Calculated properties

crystal	space group	functional	volume [Å³/atom]
MoZrN2	P-6m2	r2SCAN+D3(BJ)+SOC	10.8
HfLa2BaO6	P21/c	DFT (LDA)	15.6